## non-crystalline Ga-Zn oxide of metal composition Ga:Zn = 1:2, Ga atom (neighbours O at 1.85, 1.85, 1.85 and 1.87 Å; nearest metal Ga at 2.73 Å; 4.3 Å from the defect) at an O vacancy (charge +1; the missing O was bonded to 1 Ga and 3 Zn; nearest metals Ga at 2.0 Å, Zn at 2.2 Å, Zn at 2.3 Å, Zn at 2.7 Å and Zn at 3.3 Å)
DFT (r2SCAN) results
remark: not checked against measurements; a learned potential made the glass; this method's Ga and In couplings were 30 to 70% too small in two measured radicals; the isotropic part lacks core polarization; this form is never the stable one in HSE06
Fermi contact term of the ⁶⁹Ga nucleus: 53.7 MHz
⁶⁹Ga hyperfine tensor eigenvalue closest to zero: 52.5 MHz
principal value of A(⁶⁹Ga) with the second-largest magnitude: 54.0 MHz
largest-magnitude principal value of the ⁶⁹Ga hyperfine tensor: 54.7 MHz

## non-crystalline In-Ga oxide of metal composition In:Ga = 1:1, Ga atom (neighbours O at 1.81, 1.82 and 1.87 Å; nearest metal Ga at 3.12 Å; 1.87 Å from the defect) at an O vacancy (charge +1; the missing O was bonded to 1 In and 2 Ga; nearest metals Ga at 1.8 Å, Ga at 1.9 Å, In at 2.3 Å, In at 3.5 Å and Ga at 3.6 Å)
HSE06 on r2SCAN geometries results
remark: not checked against measurements; a learned potential made the glass; this method's Ga and In couplings were 30 to 70% too small in two measured radicals; the isotropic part lacks core polarization; this form is never the stable one in HSE06
Fermi contact term of the ⁶⁹Ga nucleus: 508 MHz
⁶⁹Ga hyperfine tensor eigenvalue closest to zero: 467 MHz
principal value of A(⁶⁹Ga) with the second-largest magnitude: 473 MHz
largest-magnitude principal value of the ⁶⁹Ga hyperfine tensor: 584 MHz

## reduced-density amorphous InGaZnO₄ (ρ = 4.75 g cm⁻³), Ga atom (neighbours O at 1.87, 1.90 and 1.92 Å; nearest metal Ga at 2.81 Å; 1.77 Å from the defect) with the most spin in its sphere at an O vacancy (charge +1; the missing O was bonded to 1 Ga and 2 Zn; nearest metals Ga at 1.8 Å, Zn at 2.6 Å, Zn at 2.8 Å, In at 3.0 Å and Ga at 3.7 Å)
DFT (r2SCAN) results
remark: not checked against measurements; a learned potential made the glass; this method's Ga and In couplings were 30 to 70% too small in two measured radicals; the isotropic part lacks core polarization; this form is never the stable one in HSE06
Fermi contact term of the ⁶⁹Ga nucleus: 2964 MHz
⁶⁹Ga hyperfine tensor eigenvalue closest to zero: 2891 MHz
principal value of A(⁶⁹Ga) with the second-largest magnitude: 2892 MHz
largest-magnitude principal value of the ⁶⁹Ga hyperfine tensor: 3110 MHz

## non-crystalline In-Ga oxide of metal composition In:Ga = 1:2, Ga atom (neighbours O at 1.81, 1.81 and 1.83 Å; nearest metal Ga at 2.76 Å; 2.3 Å from the defect) at an O vacancy (charge +1; the missing O was bonded to 4 Ga; nearest metals Ga at 1.9 Å, Ga at 2.3 Å, Ga at 2.3 Å, Ga at 2.4 Å and Ga at 3.2 Å)
DFT (r2SCAN) results
remark: not checked against measurements; a learned potential made the glass; this method's Ga and In couplings were 30 to 70% too small in two measured radicals; the isotropic part lacks core polarization; this form is never the stable one in HSE06
Fermi contact term of the ⁶⁹Ga nucleus: 92.0 MHz
⁶⁹Ga hyperfine tensor eigenvalue closest to zero: 57.0 MHz
principal value of A(⁶⁹Ga) with the second-largest magnitude: 60.0 MHz
largest-magnitude principal value of the ⁶⁹Ga hyperfine tensor: 160 MHz

## non-crystalline Ga-Zn oxide of metal composition Ga:Zn = 1:1, Ga atom (neighbours O at 1.80, 1.84, 1.84 and 1.85 Å; nearest metal Zn at 2.79 Å; 3.42 Å from the defect) at an O vacancy holding one H (charge 0; as H on metal; the missing O was bonded to 1 Ga and 3 Zn; nearest metals Zn at 1.7 Å, Zn at 2.0 Å, Ga at 2.2 Å, Zn at 2.7 Å and Ga at 3.3 Å)
HSE06 on r2SCAN geometries results
remark: not checked against measurements; a learned potential made the glass; this method's Ga and In couplings were 30 to 70% too small in two measured radicals; the isotropic part lacks core polarization; this form is never the stable one in HSE06
Fermi contact term of the ⁶⁹Ga nucleus: -34.6 MHz
⁶⁹Ga hyperfine tensor eigenvalue closest to zero: -33.9 MHz
principal value of A(⁶⁹Ga) with the second-largest magnitude: -34.2 MHz
largest-magnitude principal value of the ⁶⁹Ga hyperfine tensor: -35.6 MHz

## amorphous mixed oxide of indium, gallium and zinc in the atomic proportions 1:4:1, Ga atom (neighbours O at 1.82, 1.84 and 1.86 Å; nearest metal Ga at 2.94 Å; 1.88 Å from the defect) with the most spin in its sphere at an O vacancy (charge +1; the missing O was bonded to 1 In and 1 Ga; nearest metals Ga at 1.9 Å, In at 1.9 Å, Ga at 2.7 Å, Zn at 3.0 Å and Ga at 3.6 Å)
DFT (r2SCAN) results
remark: not checked against measurements; a learned potential made the glass; this method's Ga and In couplings were 30 to 70% too small in two measured radicals; the isotropic part lacks core polarization; this form is never the stable one in HSE06
Fermi contact term of the ⁶⁹Ga nucleus: 1297 MHz
⁶⁹Ga hyperfine tensor eigenvalue closest to zero: 1234 MHz
principal value of A(⁶⁹Ga) with the second-largest magnitude: 1236 MHz
largest-magnitude principal value of the ⁶⁹Ga hyperfine tensor: 1419 MHz

## amorphous mixed oxide of indium, gallium and zinc in the atomic proportions 2:3:1, Ga atom (neighbours O at 1.80, 1.85, 1.90 and 1.92 Å; nearest metal Ga at 2.65 Å; 1.84 Å from the defect) at an O vacancy (charge +1; the missing O was bonded to 2 Ga and 1 Zn; nearest metals Ga at 1.8 Å, Zn at 2.1 Å, Ga at 2.2 Å, Zn at 2.8 Å and Ga at 3.2 Å)
HSE06 on r2SCAN geometries results
remark: not checked against measurements; a learned potential made the glass; it may ionize in a larger cell; this method's Ga and In couplings were 30 to 70% too small in two measured radicals; the isotropic part lacks core polarization; this form is never the stable one in HSE06
Fermi contact term of the ⁶⁹Ga nucleus: 71.5 MHz
⁶⁹Ga hyperfine tensor eigenvalue closest to zero: 66.7 MHz
principal value of A(⁶⁹Ga) with the second-largest magnitude: 67.7 MHz
largest-magnitude principal value of the ⁶⁹Ga hyperfine tensor: 80.2 MHz

## amorphous In-Ga-Zn oxide (In:Ga:Zn = 1:3:2), Ga atom (neighbours O at 1.79, 1.82 and 1.83 Å; nearest metal In at 2.87 Å; 2.52 Å from the defect) with the most spin in its sphere at an O vacancy holding one H (charge 0; as H on metal; the missing O was bonded to 2 Ga and 1 Zn; nearest metals Ga at 1.9 Å, Zn at 1.9 Å, Ga at 2.5 Å, Ga at 3.2 Å and In at 3.4 Å)
LAK on r2SCAN geometries results
remark: not checked against measurements; a learned potential made the glass; the isotropic part lacks core polarization; this form is never the stable one in HSE06
Fermi contact term of the ⁶⁹Ga nucleus: 1101 MHz
⁶⁹Ga hyperfine tensor eigenvalue closest to zero: 1040 MHz
principal value of A(⁶⁹Ga) with the second-largest magnitude: 1043 MHz
largest-magnitude principal value of the ⁶⁹Ga hyperfine tensor: 1222 MHz